* crystalline SnF4 (space group I4/mmm), etch reaction SnF4(s) + 2 CH3OH(g) → SnF2(OCH3)2(g) + 2 HF(g): rev-vdW-DF2//r²SCAN+rVV10 (remark: only r2SCAN+rVV10 has a lab check's verdict) energy of the overall reaction per atom removed 1.88 eV
* fluorinated monoclinic ZrO2(-111) surface at a F coverage of 18.0 nm⁻², reaction Zr* + 4 F* + 2 Hacnac(g) → Zr vacancy + ZrF2(acnac)2(g) + 2 HF(g) (acnac = 4-iminopent-2-en-2-olate) at a top Zr atom (originally bonded to 6 F; already out on the surface, 6.4 Å from its lattice site), for a reconstructed variant of the surface, lateral cell area 1.33 nm²: HSE06-D3(BJ)//r²SCAN+rVV10 (remark: r2SCAN+rVV10 missed its lab check on which materials etch; the surface has many rebuilt forms, and lower ones may exist; the surface is metastable, as it has a lower form) energy of the overall reaction per atom removed 2.36 eV